Compound, Symmetry, Case, Functional, Remark, Result
LaYOs₄, "F-43m, #216", -, TM, -, mean density of states in a window of roughly ±0.4 eV centred on EF 1.103 states/eV per atom
Ti6RuCu5, Cmm2, "(010) surface, 19.6 Å film", r2SCAN, -, workfunction 4.23 eV
Ba₂TeH₂(101) surface, "I4/mmm, #139", 12.4 Å thick layer, PBEsol, -, electron affinity 0.99 eV
TiNi6Zn, P4/mmm, -, PBEsol, -, mean density of states in a window of roughly ±0.4 eV centred on EF 0.947 states/eV per atom; spin polarisation of the electronic states near the Fermi level -19.74 %; largest local magnetic moment (spin contribution) 0.194 μB
Ir₇Ni, "Fm-3m, #225", "point defect Ru_Ir (next to 12 Ir), 1 of 28 replaced", r2SCAN, -, lattice parameter a 7.630 Å; average nearest-neighbor distance at the 12-coordinate dopant site 2.689 Å; volume change per atom -0.178 %
CsLaTeS, "P1, #1", -, PET-OMAD-S (machine-learned potential), -, volume 36.6 Å^3/atom
Cs3Bi3S3TeSe2, Cm, -, HSE06, -, E_f -0.77 eV atom⁻¹
1T-VSe₂, -, "point defect Si_Se, 1 of 18 replaced", rVV10, -, lattice parameter a 3.401 Å; cell length c 6.098 Å; average nearest-neighbor distance at the 3-coordinate dopant site 2.503 Å; volume change per atom -2.126 %
TaMoSe3Te, Pmm2, "neutral Te vacancy, 24-atom cell", OFR2, "doubtful: the cells may differ in a second way, such as a distortion that only some of them made, so their differences needn't come from the stated change", mean density of states in a window of roughly ±0.4 eV centred on EF 0.493 states/eV per atom
TiNbMo₂, "P4/mmm, #123", -, r2SCAN, -, lattice parameter a 4.508 Å; cell length c 3.184 Å
Au₃InGaSn, "P2₁/m, #11", "neutral point defect Sn_Ga, pure-element reservoirs, 24-atom supercell", HSE06, doubtful: it includes the strain energy of another functional's geometry, defect formation energy 0.39 eV
HgZnTe2, Pmn21, "(100) surface, 8.9 Å film", HSE06, -, average nearest-neighbor distance 2.661 Å; film thickness t from the outermost nuclear positions 7.365 Å; minimum distance between any two atoms 2.603 Å
Ca₃LaAl₈, "R3m, #160", "neutral point defect V_Ca (next to 12 Al, 1 Ca and 3 La), pure-element reservoirs, 48-atom supercell", PBEsol, -, defect formation energy 2.00 eV
LiHSe, Cc, "As substituting for Se, 1 in 24", vdW-DF2, -, total spin moment per cell 1 μB; largest local magnetic moment (spin contribution) 0.357 μB
Au₄InSn₂Sb, "Pmm2, #25", -, PET-OMat-S (machine-learned potential), doubtful: the cell and its end members may not have kept one structure, "energy of mixing ΔE_mix (reference states: Au₄In₃Sb and Au₄Sn₃Sb, both in space group Pmm2) 0.741 meV per atom"
In₆NP₂As₃, "P1, #1", "neutral point defect V_P (site 1 of 2), simulation box of 24 atoms", r2SCAN, -, calculated highest occupied to lowest unoccupied eigenvalue gap 0.000 eV
beta-LiFePO₄, -, "neutral point defect V_O (3-fold site), simulation box of 28 atoms", HSE06, -, calculated width of the largest electronic gap close to EF 3.159 eV; calculated highest occupied to lowest unoccupied eigenvalue gap 3.159 eV; total spin moment per cell 16 μB; largest local magnetic moment (spin contribution) 3.627 μB
Sr₄Ca₃Zn₂(010) surface, "C2/m, #12", 6.3 Å thick layer, PBEsol, -, calculated band gap Eg 0.00 eV
TaNbSn(100) surface, "I4mm, #107", 12.3 Å thick layer, r²SCAN+SOC, -, surface energy 2.23 J m⁻²
Ru5Rh3Co4, P3m1, "Cu substituting for Co (next to 6 Co, 3 Rh and 3 Ru), 25% Cu", PBEsol, -, mean density of states in a window of roughly ±0.4 eV centred on EF 1.035 states/eV per atom; spin polarisation of the electronic states near the Fermi level -8.56 %; total spin moment per cell 4.471 μB; largest local magnetic moment (spin contribution) 1.710 μB
Mg₂RhAl₄Ge₂, "C2/m, #12", "neutral point defect Rh_Ge, pure-element reservoirs, 36-atom supercell", PBEsol, doubtful, defect formation energy -1.41 eV
La4Bi2AsN2, C2/m, "In substituting for Bi, 1 in 6", HSE06, -, mean density of states in a window of roughly ±0.4 eV centred on EF 0.166 states/eV per atom
SrAl, R-3m, -, HSE06, doubtful: it includes the strain energy of another functional's geometry, E_f -0.23 eV atom⁻¹
ScHfCuGa, F-43m, "(110) surface, 4.6 Å film", MACE-MPA-0 (machine-learned potential), -, surface energy 1.26 J m⁻²